We ran HISS on Ca4 N1 Sb1 Te1 [Cmcm, orthorhombic] and found that its computed energy band gap is 1.74 eV.
We ran HSE12s on Ga4 In1 Mg1 O8 [F-43m, cubic] and found that its computed energy band gap is 0.00 eV.
We ran DFT (r2SCAN) on Co1 Nb2 Pd3 [C2, monoclinic] and found that its formation energy is -0.23 eV per atom.
When Ga2 La1 Sb1 [P4/mmm, tetragonal] is calculated with HSE12s, the DOS within ~0.2 eV of E_F is 0.327 states/eV per atom.
When Al5 N1 P4 [Imm2, orthorhombic] is calculated with PET-MAD-S 1.6 (machine-learned potential), the cell volume per atom is 18.1 Å³/atom.
When Au1 Cu1 In4 Sc6 [I4/mmm, tetragonal] ((001) biaxial strain, ε = +3%) is calculated with DFT (r2SCAN), the cell parameter a is 4.859 Å, the c-axis length is 21.68 Å, the D_calc is 6.422 g/cm³, the mean NN distance is 2.991 Å, the smallest first-neighbour distance of scandium is 2.894 Å and the maximum distance from Sc to its first-shell neighbors is 3.436 Å.
When HfNbAg [P4/nmm] is calculated with WC, the DOS within ~0.2 eV of E_F is 0.836 states/eV per atom.
We ran rVV10 on ordered AlTe0.25Se0.75At [P1, triclinic] and found that its highest zone-center phonon frequency of the computed cell is 377.9 1/cm and its energy relative to the composition-weighted average of AlSeAt and AlTeAt in their C2/m forms is 5.687 meV atom⁻¹.
We ran DFT (r2SCAN) on ordered In0.25Al0.75P [Amm2, orthorhombic] and found that its cell parameter a is 3.943 Å, its unit cell dimension b is 7.889 Å, its c-axis length is 11.15 Å, its D_calc is 3.061 g/cm³ and its mean NN distance is 2.386 Å.
We ran MACE-MPA-0 (machine-learned potential) on ordered Sc0.25In0.5Al0.25N [Cmmm, orthorhombic] (under 1.5 GPa pressure) and found that its cell volume per atom is 11.4 Å³/atom.
We ran PET-OMat-S+D3(BJ) (machine-learned potential) on chalcopyrite ZnSnP2 ((100) biaxial strain, ε = +2.4%) and found that its cell volume per atom is 22.8 Å³/atom.
We ran DFT (r2SCAN) on Au1 F3 [R-3m, rhombohedral] and found that its highest zone-center phonon frequency of the computed cell is 535.2 1/cm.
When Br1 Cl1 Sr1 [R-3m, rhombohedral] is calculated with DFT (r2SCAN), the lowest q = 0 optical phonon frequency ν_opt (minus sign if imaginary) is 60.61 1/cm.
We ran DFT (PBEsol) on ordered Cd0.8Mg0.2S0.8Se0.2 [R3m, rhombohedral] ((11-20) biaxial strain, ε = +2.4%) (remark: doubtful) and found that its direction-averaged optical dielectric constant is 6.251 and its isotropically averaged refractive index n(λ → ∞) is 2.500.
We ran DFT (PBEsol) on Au1 In2 La1 O6 [P-1, triclinic] and found that its shear modulus (VRH average) is 49.21 GPa, its Young's modulus E in the Hill approximation is 130.5 GPa, its Poisson's ratio (Voigt–Reuss–Hill average) is 0.326, its longitudinal wave velocity of the polycrystalline aggregate is 4.875 km s⁻¹ and its transverse sound velocity v_t of the polycrystalline aggregate is 2.477 km s⁻¹.
We ran hybrid DFT (HSE06) on As2 Ni1 Sc1 Sr1 [I-4m2, tetragonal] and found that its cell volume per atom is 21.4 Å³/atom.